Calculated properties

Task: estimate the r2SCAN result for tetragonal Ta3Ga2(201) surface (space group P4/mbm).
Answer: surface energy γ 2.5 J/m²

Task: estimate the r2SCAN result for rhombohedral Y4Cd3In(11-20) surface (space group R-3m).
Answer: surface energy γ 1.1 J/m²